{"formula": "Y(NH2)3", "sg": "P21/c", "xc": "the Bethe-Salpeter equation (on r²SCAN's bands)", "BSE binding energy of the lowest singlet exciton [eV]": 0.863, "energy offset ΔE of the lowest optically bright exciton from the lowest singlet state [meV]": 0.000, "E(first non-dark singlet) − E(S_1) [meV]": 0.000, "first bright exciton's total oscillator strength [per nm³]": 2.25, "polarization-maximized oscillator strength of the lowest bright excitonic transition [per nm³]": 6.7, "exciton singlet–triplet splitting [meV]": 108.9}
{"formula": "RbSnBr3", "sg": "R-3", "xc": "the Bethe-Salpeter equation (on r²SCAN's bands)", "BSE binding energy of the lowest singlet exciton [eV]": 1.062, "energy offset ΔE of the lowest optically bright exciton from the lowest singlet state [meV]": 448, "first bright exciton's total oscillator strength [per nm³]": 3.30, "exciton singlet–triplet splitting [meV]": 495.1}
{"formula": "(NO2)AgF6", "sg": "R-3, rhombohedral", "xc": "the Bethe-Salpeter equation (on r²SCAN's bands)", "BSE binding energy of the lowest singlet exciton [eV]": 2.917, "splitting between the lowest singlet exciton and the first bright exciton [meV]": 1459, "first bright exciton's total oscillator strength [per nm³]": 0.11, "polarization-maximized oscillator strength of the lowest bright excitonic transition [per nm³]": 0.3, "exciton singlet–triplet splitting [meV]": 478.7}
{"formula": "KBaSeCl", "sg": "R3m", "xc": "the Bethe-Salpeter equation (on r²SCAN's bands)", "BSE binding energy of the lowest singlet exciton [eV]": 0.577, "exciton singlet–triplet splitting [meV]": 48.4}
{"formula": "BeP2O4F4", "sg": "C2, monoclinic", "case": "gap: G0W0", "xc": "the Bethe-Salpeter equation (on r²SCAN's bands)", "BSE binding energy of the lowest singlet exciton [eV]": 2.322, "energy offset ΔE of the lowest optically bright exciton from the lowest singlet state [meV]": 336, "E(first non-dark singlet) − E(S_1) [meV]": 0.000, "first bright exciton's total oscillator strength [per nm³]": 0.12, "polarization-maximized oscillator strength of the lowest bright excitonic transition [per nm³]": 0.4, "exciton singlet–triplet splitting [meV]": 375.1}
{"formula": "Li4ScH3O2", "sg": "R-3m, rhombohedral", "xc": "the Bethe-Salpeter equation (on r²SCAN's bands)", "BSE binding energy of the lowest singlet exciton [eV]": 0.417, "exciton singlet–triplet splitting [meV]": 6.9}
{"formula": "K2TiS3", "sg": "C2/c, monoclinic", "xc": "the Bethe-Salpeter equation (on r²SCAN's bands)", "BSE binding energy of the lowest singlet exciton [eV]": 0.627, "energy offset ΔE of the lowest optically bright exciton from the lowest singlet state [meV]": 0.000, "E(first non-dark singlet) − E(S_1) [meV]": 0.000, "first bright exciton's total oscillator strength [per nm³]": 0.97, "polarization-maximized oscillator strength of the lowest bright excitonic transition [per nm³]": 2.9, "exciton singlet–triplet splitting [meV]": 74.9}
{"formula": "(PCl4)(TeCl5)", "sg": "P4/n, tetragonal", "case": "gap: HSE06", "xc": "the Bethe-Salpeter equation (on r²SCAN's bands)", "BSE binding energy of the lowest singlet exciton [eV]": 0.772, "energy offset ΔE of the lowest optically bright exciton from the lowest singlet state [meV]": 24, "E(first non-dark singlet) − E(S_1) [meV]": 24, "first bright exciton's total oscillator strength [per nm³]": 0.29, "polarization-maximized oscillator strength of the lowest bright excitonic transition [per nm³]": 0.9, "exciton singlet–triplet splitting [meV]": 332.1}
{"formula": "Rb2HfSe3", "sg": "R-3, rhombohedral", "case": "gap: G0W0", "xc": "the Bethe-Salpeter equation (on r²SCAN's bands)", "BSE binding energy of the lowest singlet exciton [eV]": 0.407, "splitting between the lowest singlet exciton and the first bright exciton [meV]": 0.000, "E(first non-dark singlet) − E(S_1) [meV]": 0.000, "first bright exciton's total oscillator strength [per nm³]": 1.01, "polarization-maximized oscillator strength of the lowest bright excitonic transition [per nm³]": 1.5}
{"formula": "NaZr2Se3Br3", "sg": "P31m", "xc": "the Bethe-Salpeter equation (on r²SCAN's bands)", "BSE binding energy of the lowest singlet exciton [eV]": 0.677, "energy offset ΔE of the lowest optically bright exciton from the lowest singlet state [meV]": 62, "exciton singlet–triplet splitting [meV]": 163.4}
{"formula": "Be(OH)2", "sg": "P-3m1", "case": "gap: G0W0", "xc": "the Bethe-Salpeter equation (on r²SCAN's bands)", "BSE binding energy of the lowest singlet exciton [eV]": 0.891, "energy offset ΔE of the lowest optically bright exciton from the lowest singlet state [meV]": 0.000, "first bright exciton's total oscillator strength [per nm³]": 4.36, "polarization-maximized oscillator strength of the lowest bright excitonic transition [per nm³]": 6.5, "exciton singlet–triplet splitting [meV]": 191.6}
{"formula": "silicon dicarbodiimide", "sg": "Pn-3m, cubic", "xc": "the Bethe-Salpeter equation (on r²SCAN's bands)", "BSE binding energy of the lowest singlet exciton [eV]": 2.242, "splitting between the lowest singlet exciton and the first bright exciton [meV]": 815, "exciton singlet–triplet splitting [meV]": 383.8}